Calculated properties

| crystal | symmetry | case | method | remark | result |
|---|---|---|---|---|---|
| CoSi2 | Fm-3m | interstitial Ar, most stable site, Ar takes a site of Co and pushes that atom out, Ar next to 8 Si and 1 Co, host Co displaced off the lattice sites, Ar taken from Ar gas | r²SCAN | not checked against measurements | heat of solution without zero-point correction 7.58 eV; dissolution energy including zero-point vibrational energy 7.61 eV |
| the reaction O3* → O2* + O* on Ni(111) | - | - | harmonic transition-state theory on RPBE//rev-vdW-DF2 | a stray imaginary mode, so a lower structure may lie near; it probably has a faster way to split; no saddle, as the path falls straight to the products; further bonds break past the saddle | lg(k_fwd/s⁻¹) at 200 °C 12.2; lg(k_fwd/s⁻¹) at 300 °C 12.2; lg(k_fwd/s⁻¹) at 400 °C 12.2 |
| a-In-Zn-O (cation ratio In:Zn = 1:2) | - | O atom (bonded to 2 In and 2 Zn at 1.96 to 2.20 Å), pristine, quenched model 3 | r2SCAN with semicore states | such values missed their lab check; a learned potential made the glass | ¹⁷O quadrupole coupling C_Q (eQV_zz/h) 2.55 MHz |
| gaseous Si(NH2)(NMe2)3 | - | name: aminotris(dimethylamino)silane | binary-encounter-Bethe (BEB) theory on Hartree-Fock orbitals with an ωB97M-V threshold | this method missed its lab check | peak value of the total electron ionisation cross-section Q_ion 28.4 Å² |
| Si | - | selenium–selenium defect pair (Se_Si–Se_Si), lowest-energy configuration for each charge state | DD-r2SCAN | - | relaxation volume in charge state +1 with the Fermi level at the valence band maximum 10.5 Å^3; relaxation volume for q = +1, E_F at the CBM 7.8 Å^3; strain derivative of the defect formation energy, dE_f/dε, for biaxial tension in the (001) plane, q = +1, E_F at the VBM -82 meV/%; lowest slope of formation energy vs. tensile strain among defect orientations, uniaxial stress along [110], charge +1, Fermi level at the valence band maximum -76 meV/%; upper limit over orientations of the formation energy vs. tensile strain slope, uniaxial stress along [110], charge +1, Fermi energy at the valence band edge -1 meV/% |
| alpha-MoTe2 | - | substitutional rhodium impurity at the molybdenum site (Rh_Mo), Δμ_i = 0 for all elements, relative to the elemental phases | rev-vdW-DF2 with HSE06 band edges | not checked against measurements | E_form (E_F at midgap) 1.24 eV; stable charge state q at midgap E_F 0.00 e |
| polar o-Hf0.5Zr0.5O2 with 3.12% of the cations replaced by Sr and 1.56% of the O sites left vacant as compensation | - | Zr16Hf15SrO63 SQS (one configuration), (001) film strained biaxially by -1%, collective polarization reversal with role reversal of polar and spacer layers | r2SCAN+rVV10 | this method missed its lab check; real films switch at far lower fields | intrinsic coercive field from max. dE/dP along the path, forward switching 11.7 MV/cm; backward-switching intrinsic E_c, from the steepest gradient of the energy–polarization path 10.4 MV/cm |
| gaseous Ni(dmae)2 | - | name: bis(2-dimethylaminoethoxo)nickel | ωB97X-D3(BJ) | - | Hirshfeld partial charge on nickel 0.16 e; Hirshfeld charge on each 2-dimethylaminoethoxo ligand -0.08 e |
| the aqueous oxidation of the Si-Si bond of Si(OH)3-SiH2BH3⁻ (a cluster model of boron-doped silicon) by H2O2 | - | 3 further explicit waters, etchant at 1 mol/L, one-step oxidation | LC-ωPBE-D3(BJ)/SMD//B3LYP-D4 | this method missed its lab check | Gibbs free energy barrier at 25 °C (largest rise from the reactants or any preceding minimum) 142.0 kJ mol⁻¹; log10 of the reaction rate per bond in 1/s from the Eyring equation at 25 °C with 1 M etchant -12.1 |
| gaseous Hf(MeCp)(NMe2)2 | - | name: bis(dimethylamido)(methylcyclopentadienyl)hafnium | G0W0@ωB97X-D3(BJ)//ωB97X-D3(BJ) | not checked against measurements | binding energy of occupied level 13, counted from the highest, with levels of like energy grouped 14.7 eV; binding energy of occupied level 14, counted from the highest, with levels of like energy grouped 15.1 eV; binding energy of occupied level 15, counted from the highest, with levels of like energy grouped 15.7 eV; binding energy of occupied level 16, counted from the highest, with levels of like energy grouped 16.6 eV; binding energy of occupied level 17, counted from the highest, with levels of like energy grouped 17.6 eV; binding energy of occupied level 18, counted from the highest, with levels of like energy grouped 18.0 eV |
| amorphous Ga-Zn oxide (Ga:Zn = 1:1) | - | Zn atom (bonded to 4 O at 1.93 to 2.02 Å), defect-free, quenched sample 7 | LAK on r2SCAN geometries | such values missed their lab check; a learned potential made the glass | ⁶⁷Zn quadrupole coupling constant (C_Q) -18.7 MHz |
| non-crystalline Si4O5N2 | - | reaction Si-O + H2 → Si-H + H-O of one molecule with one Si-O bond, at a typical Si–O–Si linkage of 139°, breaking bond 1.65 Å, target Si bonded to 2 O and 2 N, leaving O to 2 Si | PBE0-D3(BJ) on r2SCAN+rVV10 geometries | a learned potential made the glass; the highest of 2 saddles | calculated gamma-point energy gap of the simulation cell at the TS geometry 6.48 eV |
| oxygen vacancy in amorphous In–Hf–O (In:Hf = 5:1) | - | mean value over the sites | HISS | a learned potential made the glass; leaves out levels buried in the valence band, so may be too shallow; some of its traps are shallow in r2SCAN, and may ionise in a larger cell | filled KS defect level referenced to the conduction-band minimum, charge 0 -1.54 eV |
| second transition state in the aqueous cleavage of the Ge-F bond of Ge(OH)3-F by F⁻ | - | 3 further explicit waters, etchant at 1 mol/L, associative path; at this point: Ge-F breaks | ωB97M-V/SMD//B3LYP-D4 | - | Wiberg bond order (WBO) of the germanium–fluorine bond to the leaving group 0.09; intrinsic atomic orbital partial charge on the central germanium atom 1.80 e; intrinsic atomic orbital (IAO) charge of the departing fluorine -0.66 e |
| a-In-Ga-O (cation ratio In:Ga = 1:5) | - | O atom (bonded to 2 In and 2 Ga at 1.96 to 2.35 Å), pristine, quenched model 4 | LAK on r2SCAN geometries | such values missed their lab check; a learned potential made the glass | ¹⁷O quadrupole coupling C_Q (eQV_zz/h) 3.20 MHz |
| tantalum aluminum carbide (Ta2AlC) | P63/mmc | N bound to the Ta vacancy, 3 Al and 1 Ta around the nitrogen atom | r²SCAN | - | partial charge on nitrogen from Bader analysis -2.24 e; volume of the N atom's Bader basin 15.4 Å^3 |
| V_O near the a-ZrO2/a-Al2O3 interface | - | layer: amorphous ZrO2, distance from interface 1: 2.0 Å, bonded atoms: 3 Zr | HISS | one site in one model; shallow levels aren't counted; the defect moves or rebonds away from this site; a lower structure may be missing | preferred charge state for a Fermi level at the valence band top of amorphous ZrO2 2 e; most stable charge state when E_F lies at the CBM of a-ZrO2 -2 e |
| Ru(EtCp)2 adsorbed on bare In0.5Ga0.5As(110) | - | molecularly adsorbed at 0.51 per nm² | RPBE-D3//r2SCAN+rVV10 | the same calculation in r2SCAN+rVV10 missed its lab check; the alloy is an ordered stand-in | adsorption energy (negative if bound) -0.79 eV |
| zinc-blende GaP | F-43m | Cd on Ga's site next to O on P's site, charge -2, atom: Cd with 1 O at 2.32 Å, 3 P at 2.57 to 2.72 Å and 1 Ga at 2.79 Å, part of the defect | r²SCAN | - | Cd Bader charge q (ground state) 0.70 e |
| reaction CoCp(CO)2* → Co(cyclo[CCHCHCHCH])(CO)2* + H* on Co/Si-terminated CoSi(100) precovered with 14.1 Si per nm² | - | A = 1.56 nm² | harmonic transition-state theory on optB88-vdW//rev-vdW-DF2 | the same calculation in rev-vdW-DF2 missed its lab check on clean surfaces' barriers; the barrier may be too high, as the path starts above the reactants' lowest state; the surface itself rearranges; may be too fast, as any rise to the separated fragments isn't counted | common logarithm of the reaction probability per molecule striking the surface from the gas at 300 °C -4.3 |
| uncoated θ-TaN(0001) whose outermost layer is Ta | - | ordered monolayer of the phosphonic acid C8H19O3P (R-PO(OH)2 → RPO3H* + ½ H2, R = octyl), 1-molecule cell, 3.36 molecules/nm² | BEEF-vdW on rev-vdW-DF2 geometries | this kind of calculation missed its lab check; such changes were mostly too negative; a packing that reacted further is lower, so the layer may not last | ΔWF upon coating -2.93 eV |
| intermetallic RuTi | Pm-3m | vacancy-mediated migration of niobium, on the Ru sublattice, in a pair with one Ru vacancy | optB86b-vdW on r2SCAN geometries | not checked against measurements; a structure wasn't relaxed in its final electronic state; an upper bound; activation energies built on it missed their lab check | E_m (3D) 4.00 eV; highest saddle-point energy for solute jumps, relative to the most stable solute–vacancy pair 2.54 eV |
| rutile SnO2 | P42/mnm | F on O's site next to N on O's site, charge +1, spin 1/2, about C2v symmetry, nucleus: F with 3 Sn at 2.16 to 2.24 Å, part of the defect, 2.66 Å from the atom with the most spin | r2SCAN on HSE06 geometries | in a test radical the isotropic part was over 25% off the all-electron value | Fermi contact hyperfine constant for ¹⁹F -34.4 MHz; ¹⁹F dipolar hyperfine coupling T (A∥ = A_iso + 2T) 3.57 MHz |
| free-standing (001) slab of tetragonal (P42/nmc) ZrO2 with 6 cation layers | - | Miller indices referred to a 3.6 × 3.6 × 5.2 Å cell, NH substituted for O, 1 per 26 Å² surface cell on each side | HSE06 on r2SCAN+rVV10 geometries | not checked against measurements; the bare film is only metastable; sensitive to the arrangement of H | Δ(E_vac − E_VBM) relative to the bare film (bulk VBM, mean of the two faces) -0.99 eV |